Simulation summary

* Rh2Co3 (space group I4/mmm): PBEsol+DMFT largest screened d-shell local moment in the paramagnetic phase 0.946 μB, highest instantaneous on-site magnetic moment of the d electrons 1.671 μB, effective mass enhancement 2.288
* Si6Ge5C (space group P31m): HSE06 calculated electronic band gap 0.73 eV
* SrMgPd5P2 (space group P4/mmm), neutral Mg-on-Sr antisite defect, 36-atom cell, from the pure elements: PET-OMat-S (machine-learned potential) E_form 1.27 eV
* NbSe2IBr (space group P-1): LDA (remark: doubtful: it includes the strain energy of another functional's geometry) E_form -0.86 eV atom⁻¹